Computed values

IrPt₂ (space group Immm) by GGA-PBE → calculated density 21.16 g cm⁻³, mean NN distance 2.757 angstrom, a-axis length 2.801 angstrom, unit-cell parameter b 3.916 angstrom, lattice parameter c 8.335 angstrom, average of the 12 shortest interatomic distances from the Ir site 2.780 angstrom
WMo₃Ni₂Pt₂ (space group Pmm2) by GGA-PBEsol → calculated density 14.55 g cm⁻³, mean NN distance 2.667 angstrom, a-axis length 4.344 angstrom, unit-cell parameter b 5.356 angstrom, lattice parameter c 4.804 angstrom, average of the 12 shortest interatomic distances from the Ni site 2.696 angstrom
InAu₂N (space group P4/mmm) by GGA-PBEsol → calculated density 9.764 g cm⁻³, mean NN distance 2.201 angstrom, a-axis length 4.142 angstrom, lattice parameter c 5.181 angstrom, average of the 2 shortest interatomic distances from the In site 2.591 angstrom
WZrS₂Se₂ (space group P3m1) by rev-vdW-DF2 → calculated density 6.468 g cm⁻³, mean NN distance 2.539 angstrom, a-axis length 3.416 angstrom, lattice parameter c 12.63 angstrom, average of the 6 shortest interatomic distances from the Zr site 2.601 angstrom
In2GaAlAs4 (space group R3m) by GGA-PBE → calculated density 4.892 g cm⁻³, mean NN distance 2.533 angstrom, a-axis length 4.217 angstrom, lattice parameter c 41.39 angstrom, average of the 4 shortest interatomic distances from the As site 2.586 angstrom
Cr3AlN (space group Pm-3m) by GGA-PBEsol → calculated density 6.041 g cm⁻³, mean NN distance 2.048 angstrom, a-axis length 3.783 angstrom, average of the 12 shortest interatomic distances from the Al site 2.675 angstrom
Cs₂ScAgCl₆ (space group P4/mmm), P4/mmm ordering, 33% unlike pairs by GGA-PBEsol → calculated density 3.722 g cm⁻³, mean NN distance 2.687 angstrom
Li₂InPb (space group Fm-3m) by GGA-PBEsol → calculated density 6.931 g cm⁻³, mean NN distance 2.968 angstrom, a-axis length 6.853 angstrom, average of the 8 shortest interatomic distances from the In site 2.968 angstrom
Zr₂CP (space group P4/mmm) by GGA-PBEsol → calculated density 6.057 g cm⁻³, mean NN distance 2.486 angstrom, a-axis length 3.526 angstrom, lattice parameter c 4.972 angstrom, average of the 6 shortest interatomic distances from the P site 2.491 angstrom
La₂Cu₂I (space group P-6m2) by GGA-PBEsol → calculated density 6.766 g cm⁻³, mean NN distance 2.874 angstrom, a-axis length 4.197 angstrom, lattice parameter c 8.555 angstrom, average of the 3 shortest interatomic distances from the Cu site 2.423 angstrom
Mg₅HgO₆ (space group Cmmm) by GGA-PBEsol → calculated density 5.514 g cm⁻³, mean NN distance 2.110 angstrom, a-axis length 4.399 angstrom, unit-cell parameter b 13.11 angstrom, lattice parameter c 4.366 angstrom, average of the 6 shortest interatomic distances from the Hg site 2.253 angstrom
PbSnSe₂ (space group R-3m) by GGA-PBE → calculated density 6.979 g cm⁻³, mean NN distance 3.049 angstrom, a-axis length 4.333 angstrom, lattice parameter c 21.25 angstrom, average of the 6 shortest interatomic distances from the Se site 3.065 angstrom